Computed values

1. tetragonal KNbO3, kelvin: 425: dynamics in feram T_c from effective-Hamiltonian MD in feram 545 K, polarization at 425 K (feram) 41.2 μC/cm²
2. cubic SrVO3 [Pm-3m], wavelength: 1064: PBEsol bands without spin intraband plasma frequency ω_p calculated from the electronic bands 4.21 eV, plasma edge position calculated from the electronic bands 1.68 eV, ε′ (1064 nm, band-structure calculation) -7.7, imaginary relative permittivity ε″ at 1064 nm from band theory 1.3
3. Zn3BeTe4 [P-43m, no. 215]: r²SCAN average volume per atom 27.0 Å³ per atom
4. LiEuN [P4_2/mmc, no. 131], U: 6.4: r2SCAN+U V (r2SCAN+U) 17.26 Å³ per atom, exchange interaction between nearest spins at the r²SCAN+U level (positive favours parallel alignment) 6 meV, effective exchange parameter Σ_j J_0j from r2SCAN+U 18.2 meV, Curie–Weiss temperature from r2SCAN+U 90 K